Simulation summary

formula & symmetry & system & theory & remark & result & experiment \\
\hline
SrFeCoSi$_2$ & I$\bar{4}$m2 & (100) face, 7.9 Å thick film & DFT-PBEsol & - & WF 4.0 eV & - \\
Sc$_2$IrAl & Fm$\bar{3}$m & Ta atom occupying a Sc lattice site ($\mathrm{Ta_{Sc}}$), 1 of 16 replaced & DFT (r2SCAN) & - & lattice parameter a 6.577 Å; mean dopant-site bond length (CN = 8) 2.716 Å; atomic volume change ΔΩ/Ω$_0$ 0.338 % & - \\
BiInSb$_2$Te$_6$ & Cm & - & r²SCAN+D3(BJ) & - & lattice parameter a 7.457 Å; cell parameter along the b axis 4.305 Å; cell parameter along the c axis 20.69 Å & - \\
Pd & R$\bar{3}$m & (0001) face, 4.5 Å thick film & DFT-PBEsol & - & WF 5.4 eV & Pd (Fm-3m): work function = 5 eV (polycrystal, outgassed and annealed at high temperature in high vacuum) \\
Sn$_3$AsTe$_2$ & I4/mmm & (110) face, 12.1 Å thick film & DFT (r2SCAN) & - & WF 4.4 eV & - \\
Y$_6$Sb$_2$As$_3$Te & P$\bar{1}$ & neutral Sb on the As site ($\mathrm{Sb_{As}}$) (site 1 of 2), 36-atom host supercell & BEEF-vdW & - & density of states N(E) averaged over approximately E$_F$ ± 0.4 eV 0.230 states/eV per atom & - \\
Al$_2$MoO$_6$ & P4$_2$/mnm & (100) face, 9.0 Å thick film & MS1 & doubtful: it includes the strain energy of another functional's geometry & surface formation energy 1.1 J m-2 & - \\
Bi$_3$O$_4$Br & P4/mmm & - & hybrid DFT (HSE06) & - & calculated largest energy gap near the Fermi level 2.015 eV; calculated electronic gap between occupied and empty levels 2.015 eV & - \\